compound & space group & case & functional & remark & result \\
\hline
Te$_4$As$_3$PI$_4$ & P3m1 & - & LDA & - & volume 30 Å³ per atom \\
Pb2CaSbBr2Cl & P4/mmm & - & PET-OMAD-S (machine-learned potential) & - & volume 33 Å³ per atom \\
Hf5ZrC & Cm & - & AM05 & doubtful: it includes the strain energy of another functional's geometry & energy of mixing from Hf6C and Zr6C in the P-31m structure 0.938 meV/atom \\
Cu$_2$LaP$_2$ & P$\bar{3}$m1 & - & PET-MAD-S 1.6 (machine-learned potential) & - & shear modulus (Hill average) 40.39 GPa; Young's modulus (Hill average) 105.0 GPa; elastic constant C11 149.9 GPa; elastic constant C12 46.39 GPa; elastic constant C13 56.60 GPa; elastic constant C33 168.4 GPa \\
Mo$_4$TaNb$_2$ & R3m & - & SevenNet-l3i5 (machine-learned potential) & - & shear modulus (Hill average) 39.24 GPa; Young's modulus (Hill average) 111.5 GPa; elastic constant C11 285.1 GPa; elastic constant C12 213.1 GPa; elastic constant C13 203.2 GPa; elastic constant C33 282.9 GPa \\
Nb5TaSn2 & P-4m2 & - & PET-OMAD-S (machine-learned potential) & - & volume 18 Å³ per atom \\
CuSc2AsS2 & I-4m2 & - & PET-OMAD-S (machine-learned potential) & - & elastic constant C44 4.54 GPa; Poisson's ratio (Hill average) 0.442; longitudinal speed of sound in a polycrystal 4.750 km/s; transverse speed of sound in a polycrystal 1.530 km/s; elastic Debye temperature 183.9 K \\
CuAg$_2$Mg & I4/mmm & (110)-plane biaxial strain: +2.4% & HSE & without LO-TO splitting & highest zone-center phonon 234 cm⁻¹ \\
As$_2$SSe$_2$ & R$\bar{3}$m & (0001)-plane biaxial strain: -3% & CHGNet 0.3.0+D3(BJ) (machine-learned potential) & - & energy relative to the unstrained cell 4.286 meV/atom; mean in-plane stress, positive in tension -1.270 GPa \\
InZnTiNb & P4mm & - & HSE & - & elastic Debye temperature 376.3 K \\
GaIn$_5$P$_5$As & P3m1 & (11$\bar{2}$0)-plane biaxial strain: +2% & r2SCAN+SOC & - & energy relative to the unstrained cell 8.491 meV/atom; mean in-plane stress, positive in tension 2.650 GPa \\
Y$_2$La$_3$Mg & P4/mmm & uniaxial strain ∥ [110]: +1.5% & r²SCAN & doubtful: it relaxed to a cell whose proportions differ from the given one's by over 8% & volume 35 Å³ per atom \\